Calculated properties

DFT (r2SCAN) gives Pb3Si5 in Pmm2, orthorhombic (+1% equibiaxial strain in (001)) a computed bandgap energy of 0.00 eV.
DFT (LDA) gives ScSbSe2Te in R3m, rhombohedral a computed bandgap energy of 0.42 eV.